First-principles data

Compound; Symmetry; Case; Functional; Remark; Result
WMoS4; #35; Ni-for-W substitution; hybrid DFT (HSE06); -; (2-/-) CTL below the CBM 0.49 eV
Li8Nb2O9; #2; Cl-for-O substitution, 2i site at (0.42, 0.36, 0.06); r2SCAN with HSE06 band edges; further charges may be stable; donor ionization energy (0/+) 0.88 eV
Sn3O4; #14; Cl-for-O substitution, Wyckoff position 4e at (0.23, 0.68, 0.5); r2SCAN+rVV10 with HSE06 band edges; -; "donor ionization energy (0/+) 0.35 eV; (-/0) CTL below the CBM 0.07 eV"
HfTiO4; #13; interstitial H; DD-RSH-CAM; -; "donor ionization energy (0/+) 1.42 eV; (-/0) CTL below the CBM 0.65 eV"
SnNb2O6; #15; O vacancy, 8f site at (0.07, 0.08, 0.59); r2SCAN with HSE06 band edges; further charges may be stable; (0/2+) CTL below the CBM 0.66 eV
anatase (TiO2); -; interstitial As; r2SCAN with HSE06 band edges; further charges may be stable; (3+/5+) CTL below the CBM 0.63 eV
MgF2; #60; Zn-for-Mg substitution; r2SCAN with HSE06 band edges; further charges may be stable; (2-/0) CTL below the CBM 0.21 eV
Ba2OTe; #129; interstitial H; r2SCAN+rVV10 with HSE06 band edges; -; (-/+) CTL below the CBM 0.48 eV
Bi4V2O11; #8; Ce-for-Bi substitution, 4b site (0, 0.16, 0); r2SCAN with HSE06 band edges; The perfect crystal gains by a distortion that a defect or a carrier set off in another calculation, so it is probably unstable at 0 K, and these numbers are for the undistorted form; (-/0) CTL below the CBM 0.67 eV
Mg2Pt3O8; #12; Pt interstitial; r2SCAN with HSE06 band edges; -; (-/0) CTL below the CBM 1.06 eV
tetragonal LaNbO4; -; F-for-O substitution; r2SCAN with HSE06 band edges; further charges may be stable; donor ionization energy (0/+) 1.30 eV
Cs2Sn(NH2)6; #147; Eu-for-Sn substitution; r2SCAN+rVV10 with HSE06 band edges; -; (2-/-) CTL below the CBM 0.10 eV